Calculations on WRe2S6 (P-6m2) with BEEF-vdW yield a ΔHf of -0.45 eV/atom.